Q: What does r2SCAN give for MnGa2Se4 (I-4)?
A: The rms displacement along one axis at 298 K (Mn) is 0.118 Å, the rms displacement along one axis at 298 K (Ga) is 0.106 Å and the rms displacement along one axis at 298 K (Se) is 0.107 Å.